Simulation summary

When a near-interface O interstitial at SiO2 on GaN(1-100) (at a depth of 0.7 Å in amorphous SiO2 from interface 1, first shell of 2 Ga + 1 Si for defect charge +2 and 1 Ga + 1 Si for -2) is calculated with HISS (remark: one site in one model; shallow levels aren't counted; includes a wider rearrangement of the stack; the defect moves or rebonds away from this site), the most stable defect charge state with the Fermi energy at the valence-band maximum of GaN is 2 e and the lowest-energy charge state with the Fermi level at the GaN CBM is -2 e.

When a Si dangling bond (backed by three N) with added SH near the interface of Si3N4 on the polar faces of GaN (1.0 Å into the amorphous Si3N4 from interface 2, the N face, (000-1), of GaN against Si3N4) is calculated with HISS (remark: one site in one model; shallow levels aren't counted; a lower structure may be missing; the passivant also bonds to other atoms; the passivant doesn't stay bonded at the defect; the defect moves or rebonds away from this site; a nearby site is lower; a lower state of another sort isn't counted), the most stable defect charge state with the Fermi energy at the valence-band maximum of GaN is 4 e and the lowest-energy charge state with the Fermi level at the GaN CBM is 0.00 e.